Computed values

crystal & symmetry & system & method & remark & result \\
\hline
VFe4 & I4/mmm & - & PBEsol & doubtful & lowest optical phonon at the zone centre (negative if imaginary) 159.0 cm⁻¹ \\
HfV2InC & P4/mmm & - & SevenNet-0 (machine-learned potential) & - & volume 14.9 Å³ per atom \\
ScAgZn2 & F-43m & - & MACE-MPA-0 (machine-learned potential) & - & longitudinal speed of sound in a polycrystal 3.950 km/s; transverse speed of sound in a polycrystal 1.797 km/s; elastic Debye temperature 233.9 K \\
Au2ZnSiS4 & Pmn21 & -1.2% biaxial strain in the (001) plane & HSE06 & - & computed band gap 2.42 eV \\
Mo2RhPt & Pmmm & - & r2SCAN & - & density of states within about 0.2 eV of the Fermi level 0.685 states/eV per atom; mean Fermi velocity 4.524 10⁵ m/s; Drude plasma energy (mean over directions) 6.163 eV; resistivity times mean free path, ρλ (mean over directions) 8.332 10⁻¹⁶ Ω m² \\
Al2Cu & Pmmm & - & r2SCAN & - & density of states within about 0.2 eV of the Fermi level 0.282 states/eV per atom \\
RbBrF2 & P63/mmc & +2% biaxial strain in the (0001) plane & SevenNet-0 (machine-learned potential) & - & lowest optical phonon at the zone centre (negative if imaginary) 14.00 cm⁻¹ \\
ordered MgS0.25Se0.5Te0.25 & Pmm2 & - & TASK & - & mean electron mass 0.34 electron masses \\